DFT results

crystal, system, theory, remark, stable charge with the Fermi level at the VBM of InP [e], stable charge with the Fermi level at the CBM of InP [e]
In-site vacancy near the interface of Al2O3 atop In-terminated InP(001), "at 1.2 Å into InP off interface 1, the cation-terminated InP (001) upper face bordering Al2O3, with bonds to 2 O and 2 P", DFT-HSE06, one site in one model; shallow levels aren't counted; the defect moves or rebonds away from this site; includes a wider rearrangement of the stack; a charge may be bound only by the small cell, 3, -1